Formula & System & Method & Shortest intracluster Ni–Ni distance [Å] & min. distance to a surface platinum atom [Å] & net Bader charge of the cluster [e] & Cluster net spin magnetic moment from Hirshfeld analysis [μB] & Adhesion energy of the cluster to the support, without cluster relaxation energy (positive = attractive) [eV] \\
\hline
Pt(111)-supported Ni5 cluster & most favorable stacked or standing-up configuration & r2SCAN+rVV10 & 2.32 & 2.44 & 1.38 & 5.8 & 11.15 \\